DFT results

LiBO2 (space group I-42d), O vacancy; r²SCAN with HSE06 band edges (remark: further charges may be stable); emission width at 300 K (electron capture at charge +2) 1.03 eV
TiSn3O8 (space group Immm), Dy on Sn's site, site 2b at 0 0.5 0.5; r²SCAN with HSE06 band edges (remark: further charges may be stable); emission width at 300 K (electron capture at charge 0) 0.65 eV